DFT results

crystal & case & method & C-H bond distance [angstrom] & C-Ga bond distance [angstrom] \\
\hline
gaseous trimethylgallium (GaMe3) & C atom (bonded to 3 H and Ga; one of 3 alike), isolated gas-phase molecule & r2SCAN+rVV10 & 1.09 & 1.96 \\